| Crystal | Symmetry | Method | Remark | Formation energy [eV atom⁻¹] |
|---|---|---|---|---|
| SnMgAs2 | Pna21 | LDA | - | -0.28 |
| Cu3Au-type Mn3Ge | - | LDA | doubtful: it includes the strain energy of another functional's geometry | 0.24 |